{"formula": "free pair of neutral technetium and tellurium atoms", "case": "ΔE = E_pair − ΣE_atom, lowest electronic state identified", "xc": "scalar-relativistic CCSD(T)", "remark": "not checked against measurements; less sure, as one determinant describes the pair poorly", "interaction energy at a separation of 1.4 Å [eV]": 49.22}
{"formula": "free pair of neutral silicon and argon atoms", "case": "ΔE = E_pair − ΣE_atom, lowest electronic state identified", "xc": "scalar-relativistic MP2", "remark": "not checked against measurements", "interaction energy at a separation of 0.45 Å [eV]": 865.4, "interaction energy at a separation of 0.5 Å [eV]": 641.9, "interaction energy at a separation of 0.6 Å [eV]": 379.6, "interaction energy at a separation of 0.7 Å [eV]": 243.9, "interaction energy at a separation of 0.8 Å [eV]": 167.1, "interaction energy at a separation of 0.9 Å [eV]": 117.0}
{"formula": "free pair of neutral fluorine and iron atoms", "case": "ΔE = E_pair − ΣE_atom, lowest electronic state identified", "xc": "scalar-relativistic Hartree-Fock", "remark": "not checked against measurements", "interaction energy at a separation of 0.125 Å [eV]": 11320.8, "interaction energy at a separation of 0.15 Å [eV]": 8190.0, "interaction energy at a separation of 0.2 Å [eV]": 4649.1, "interaction energy at a separation of 0.25 Å [eV]": 2884.2, "interaction energy at a separation of 0.3 Å [eV]": 1925.1, "interaction energy at a separation of 0.35 Å [eV]": 1348.7}
{"formula": "free pair of neutral sodium and selenium atoms", "case": "ΔE = E_pair − ΣE_atom, lowest electronic state identified", "xc": "scalar-relativistic CCSD(T)", "remark": "not checked against measurements", "interaction energy at a separation of 0.5 Å [eV]": 763.5, "interaction energy at a separation of 0.6 Å [eV]": 449.0, "interaction energy at a separation of 0.7 Å [eV]": 264.9, "interaction energy at a separation of 0.8 Å [eV]": 156.6, "interaction energy at a separation of 0.9 Å [eV]": 95.35, "interaction energy at a separation of 1 Å [eV]": 60.29}
{"formula": "an isolated pair of neutral Mn and Ni atoms", "case": "lowest electronic state found, relative to the separate atoms", "xc": "scalar-relativistic PBE0", "remark": "not checked against measurements", "interaction energy at a separation of 2 Å [eV]": -0.686}
{"formula": "free pair of neutral neon and thallium atoms", "case": "ΔE = E_pair − ΣE_atom, lowest electronic state identified", "xc": "scalar-relativistic CCSD(T)", "remark": "not checked against measurements", "interaction energy at a separation of 0.25 Å [eV]": 7798.3, "interaction energy at a separation of 0.3 Å [eV]": 5012.4, "interaction energy at a separation of 0.35 Å [eV]": 3384.4, "interaction energy at a separation of 0.4 Å [eV]": 2376.5, "interaction energy at a separation of 0.45 Å [eV]": 1711.7, "interaction energy at a separation of 0.5 Å [eV]": 1252.9}
{"formula": "an isolated pair of neutral Li and W atoms", "case": "lowest electronic state found, relative to the separate atoms", "xc": "scalar-relativistic CCSD(T)", "remark": "not checked against measurements; lacks spin-orbit coupling, which matters here; less sure, as one determinant describes the pair poorly", "interaction energy at a separation of 1.6 Å [eV]": 2.735, "interaction energy at a separation of 2.2 Å [eV]": -1.205}
{"formula": "an isolated pair of neutral Sc and I atoms", "case": "lowest electronic state found, relative to the separate atoms", "xc": "scalar-relativistic PBE0", "remark": "not checked against measurements", "interaction energy at a separation of 0.6 Å [eV]": 1057.9, "interaction energy at a separation of 0.7 Å [eV]": 628.1, "interaction energy at a separation of 0.8 Å [eV]": 399.8, "interaction energy at a separation of 0.9 Å [eV]": 267.6, "interaction energy at a separation of 1 Å [eV]": 183.2, "interaction energy at a separation of 1.1 Å [eV]": 125.0}
{"formula": "an isolated pair of neutral C and Ag atoms", "case": "lowest electronic state found, relative to the separate atoms", "xc": "scalar-relativistic r2SCAN", "remark": "not checked against measurements", "interaction energy at a separation of 0.45 Å [eV]": 795.1, "interaction energy at a separation of 0.5 Å [eV]": 595.2, "interaction energy at a separation of 0.6 Å [eV]": 335.8, "interaction energy at a separation of 0.7 Å [eV]": 187.8, "interaction energy at a separation of 0.8 Å [eV]": 107.0, "interaction energy at a separation of 0.9 Å [eV]": 62.63}
{"formula": "free pair of neutral neon and gold atoms", "case": "ΔE = E_pair − ΣE_atom, lowest electronic state identified", "xc": "scalar-relativistic LDA", "remark": "not checked against measurements", "interaction energy at a separation of 0.25 Å [eV]": 7569.8, "interaction energy at a separation of 0.3 Å [eV]": 4847.2, "interaction energy at a separation of 0.35 Å [eV]": 3253.2, "interaction energy at a separation of 0.4 Å [eV]": 2272.5, "interaction energy at a separation of 0.45 Å [eV]": 1629.7, "interaction energy at a separation of 0.5 Å [eV]": 1187.3}
{"formula": "free pair of neutral sulfur and iridium atoms", "case": "ΔE = E_pair − ΣE_atom, lowest electronic state identified", "xc": "scalar-relativistic PBE0", "remark": "not checked against measurements; lacks spin-orbit coupling, which matters here", "interaction energy at a separation of 1 Å [eV]": 124.1, "interaction energy at a separation of 1.1 Å [eV]": 75.42, "interaction energy at a separation of 1.2 Å [eV]": 44.87, "interaction energy at a separation of 1.3 Å [eV]": 25.66, "interaction energy at a separation of 1.4 Å [eV]": 13.53, "interaction energy at a separation of 1.5 Å [eV]": 5.879}
{"formula": "an isolated pair of neutral Si and Cu atoms", "case": "lowest electronic state found, relative to the separate atoms", "xc": "scalar-relativistic LDA", "remark": "not checked against measurements", "interaction energy at a separation of 1.1 Å [eV]": 31.96, "interaction energy at a separation of 1.2 Å [eV]": 19.53, "interaction energy at a separation of 1.3 Å [eV]": 11.64, "interaction energy at a separation of 1.4 Å [eV]": 6.260, "interaction energy at a separation of 1.5 Å [eV]": 2.628, "interaction energy at a separation of 1.6 Å [eV]": 0.219}
{"formula": "an isolated pair of neutral Sn and Re atoms", "case": "lowest electronic state found, relative to the separate atoms", "xc": "scalar-relativistic PBE0", "remark": "not checked against measurements", "interaction energy at a separation of 0.4 Å [eV]": 8234.1, "interaction energy at a separation of 0.45 Å [eV]": 5691.5, "interaction energy at a separation of 0.5 Å [eV]": 4059.4, "interaction energy at a separation of 0.6 Å [eV]": 2217.3, "interaction energy at a separation of 0.7 Å [eV]": 1269.5, "interaction energy at a separation of 0.8 Å [eV]": 745.7}
{"formula": "free pair of neutral chromium and molybdenum atoms", "case": "ΔE = E_pair − ΣE_atom, lowest electronic state identified", "xc": "scalar-relativistic CCSD(T)", "remark": "not checked against measurements", "interaction energy at a separation of 0.8 Å [eV]": 290.1, "interaction energy at a separation of 0.9 Å [eV]": 163.7, "interaction energy at a separation of 1 Å [eV]": 93.78, "interaction energy at a separation of 1.1 Å [eV]": 53.26, "interaction energy at a separation of 1.8 Å [eV]": -1.503, "interaction energy at a separation of 2 Å [eV]": -1.514}
{"formula": "free pair of neutral aluminum and tin atoms", "case": "ΔE = E_pair − ΣE_atom, lowest electronic state identified", "xc": "scalar-relativistic ωB97M-V", "remark": "not checked against measurements; the basis may hold a barely bound electron too tightly", "interaction energy at a separation of 0.4 Å [eV]": 2315.6}
{"formula": "an isolated pair of neutral Ne and Pb atoms", "case": "lowest electronic state found, relative to the separate atoms", "xc": "scalar-relativistic r2SCAN", "remark": "not checked against measurements; lacks spin-orbit coupling, which matters here", "interaction energy at a separation of 1.5 Å [eV]": 12.04, "interaction energy at a separation of 1.6 Å [eV]": 7.870, "interaction energy at a separation of 1.8 Å [eV]": 3.385, "interaction energy at a separation of 2 Å [eV]": 1.437, "interaction energy at a separation of 2.2 Å [eV]": 0.580, "interaction energy at a separation of 2.4 Å [eV]": 0.206}